First-principles data

Task: estimate the HSE12s result for MgInGaSiO₆ (space group R3, No. 146).
Answer: electron band mass 0.34 m_e

Task: estimate the r2SCAN meta-GGA result for Sc3InO6 (space group R3).
Answer: strong optical absorption onset E_onset at 10 μm⁻¹ 5.062 eV, optical reflectivity at a wavelength of 589 nm 12.90 %, n(589 nm) 2.121, k (589 nm) 0.000, n(193 nm) 2.533 and k (193 nm) 1.212